DFT results

rhombohedral AgLaCaSeS₂ (space group #160) by r²SCAN -> density ρ 4.54 g/cm³, decomposition energy ΔE_d (compound minus competing phases) 73 meV atom⁻¹, cohesive energy 4.69 eV/atom
cubic Co₂FeMg (space group #225) by r²SCAN -> density ρ 6.75 g/cm³, decomposition energy ΔE_d (compound minus competing phases) 202 meV atom⁻¹, cohesive energy 3.87 eV/atom, electronic DOS g(E_F) 0.84 per eV per atom
NaAgGaAlO4 (space group Pc) by r²SCAN+rVV10 -> decomposition energy ΔE_d (compound minus competing phases) 63 meV atom⁻¹
monoclinic SnSr₃I₂ (space group #12), temperature: 300 by Boltzmann equation in PET-MAD, on a structure that the potential relaxed and DFT didn't -> average phonon thermal conductivity at room temperature from Boltzmann transport with an ML potential 0.32 W/m·K, κ_ph at room temperature along the most thermally conductive direction, from the BTE using a machine learning potential (MLP) 0.38 W/m·K, lattice contribution to the thermal conductivity at room temperature, minimized over direction (Boltzmann equation, ML interatomic potential) 0.29 W/m·K, lattice thermal conductivity anisotropy ratio κ_max/κ_min at room temperature (BTE, machine-learned potential) 1.29, isotopically pure mean κ_L at room temperature (MLIP, BTE) 0.32 W/m·K, phonon ⟨Γ/ω⟩ at room temperature (MLIP, BTE) 7.60 %
rhombohedral Y₂CTe (space group #166) by r²SCAN+rVV10 -> magnetic moment 0.0 μ_B/atom
triclinic WNb₅Li₅O₁₈ (space group #1) by r²SCANh -> computed bandgap energy 5.2 eV
tetragonal RhLi₄H₅ (space group #87) by r²SCAN -> density ρ 2.84 g/cm³, decomposition energy ΔE_d (compound minus competing phases) 23 meV atom⁻¹, cohesive energy 2.80 eV/atom, electronic DOS g(E_F) 0.14 per eV per atom [lab value: RhLi4H5 (orthorhombic, Cmcm): density 2.895 g/cm³ (single crystal, X-ray density from unit cell, single-crystal X-ray diffraction)]
cubic NbSnBaRbO₆ (space group #216) by G0W0 from r²SCAN, before the exciton -> computed QP gap E_g (G₀W₀, no e–h interaction) 4.97 eV
alpha-HgS (space group P3121), (10-10) surface by r²SCAN -> E_vac − E_VBM 6.1 eV [lab value: HgS (phase not stated): ionisation energy 5.9 eV (photoelectric threshold)]
rhombohedral Al₄Si (space group #166) by r²SCAN -> density ρ 2.93 g/cm³, decomposition energy ΔE_d (compound minus competing phases) 128 meV atom⁻¹, cohesive energy 3.69 eV/atom, electronic DOS g(E_F) 0.37 per eV per atom
orthorhombic ordered Ta₀.₂₅Nb₀.₇₅C (space group #65) by GGA-PBEsol -> magnetic moment 0.0 μ_B/atom
zinc-blende magnesium selenide (space group #216), temperature: 300, mass of: Mg, mass: 65.4 by Boltzmann equation in r²SCAN, with Mg's mass set to 65.4 -> orientation-averaged phonon thermal conductivity at room temperature from the Boltzmann transport equation using r²SCAN and a modified mass for one element 17.87 W/m·K, phonon thermal conductivity κ_ph in the highest-κ direction at room temperature, from the Boltzmann equation with r2SCAN and a modified mass for one element 17.87 W/m·K, smallest principal component of the lattice thermal conductivity tensor at room temperature from the Boltzmann transport equation with r²SCAN and a modified mass for one element 17.87 W/m·K, ratio of maximum to minimum directional lattice thermal conductivity at room temperature from the Boltzmann transport equation with r2SCAN and an altered atomic mass for one element 1.00, isotopically pure average lattice thermal conductivity at room temperature (r2SCAN, BTE, one element's mass changed) 19.05 W/m·K, mean relative phonon linewidth at room temperature (BTE, r2SCAN, one element's mass changed) 0.83 %